Simulation summary

gaseous VCl3(NEt2)⁻, triplet, anion of: trichloro(diethylamido)vanadium | B2GP-PLYP-D3(BJ)//ωB97X-D3(BJ) (remark: the singlet is spin-contaminated, so the true gap is probably about twice this) | triplet-to-singlet electronic energy change: 0.57 eV
gaseous CoCp(CO)(OH2), name: aqua(carbonyl)(cyclopentadienyl)cobalt | ωB97M-V//ωB97X-D3(BJ) (remark: the singlet is spin-contaminated, so the true gap may differ much; a ground state's spin is unsure) | triplet-to-singlet electronic energy change: 0.39 eV